Computed values

cubic Ta3Sb(221) in Pm-3n was studied in r²SCAN, where its surface energy γ equals 2.14 J/m2. monoclinic Sn7AuGe16O48(001) in C2 was studied in r²SCAN, where its surface energy γ equals 0.77 J/m2. Within r²SCAN, a (101) slab of tetragonal aluminum orthoarsenate (AlAsO4) in I-4 (remark: may be polar) is found to have a surface energy γ of 1.26 J/m2. Within r2SCAN+rVV10, cubic Ni5Se8(211) in F-43m (no spin) is found to have a surface energy γ of 0.68 J/m2. cubic Al2Ni6Tb3(510) in Im-3m (no spin) was studied in r²SCAN, where its surface energy γ equals 1.69 J/m2. Within r2SCAN+rVV10, the (132) surface of Cd4BeSe5 in I-4 is found to have a surface energy γ of 0.50 J/m2. Within r²SCAN, orthorhombic AlPt4Fe3(112) in Pmmm is found to have a surface energy γ of 1.64 J/m2. Within r²SCAN, the (100) surface of B19 MoRh in Pmma is found to have a surface energy γ of 2.49 J/m2.